{"compound": "W5Si3", "space_group": "I4/mcm", "system": "W5Si3-type structure, in tension along [100], other stresses relaxed", "method": "r²SCAN", "true tensile stress (at 1% tensile strain) [GPa]": 3.82, "true tensile stress (at 2.5% tensile strain) [GPa]": 8.89, "true tensile stress (at 5% tensile strain) [GPa]": 15.5, "true tensile stress (at 7.5% tensile strain) [GPa]": 20.0, "true tensile stress (at 10% tensile strain) [GPa]": 22.4, "true tensile stress (at 12.5% tensile strain) [GPa]": 23.5}
{"compound": "P", "space_group": "Cmce", "system": "black-phosphorus-type structure, axes a < c < b, in tension along [100], other stresses relaxed", "method": "r²SCAN+rVV10", "true tensile stress (at 1% tensile strain) [GPa]": 1.74, "true tensile stress (at 2.5% tensile strain) [GPa]": 4.04, "true tensile stress (at 5% tensile strain) [GPa]": 7.13, "true tensile stress (at 7.5% tensile strain) [GPa]": 9.32, "true tensile stress (at 10% tensile strain) [GPa]": 11.1, "true tensile stress (at 12.5% tensile strain) [GPa]": 12.9}
{"compound": "InP", "space_group": "F-43m", "system": "ordered alloy formed by replacing 1 out of every 8 P atoms with N, neutral In8P7N cell of symmetry F-43m, in tension along [111], other stresses relaxed", "method": "RPBE", "remark": "the structure may change to another form before the highest stress", "true tensile stress (at 8.4% tensile strain) [GPa]": 4.88, "true tensile stress (at 10.9% tensile strain) [GPa]": 5.68, "true tensile stress (at 13.4% tensile strain) [GPa]": 6.59, "true tensile stress (at 15.9% tensile strain) [GPa]": 7.19, "true tensile stress (at 17% tensile strain) [GPa]": 7.30, "true tensile stress (at 18.4% tensile strain) [GPa]": 7.15}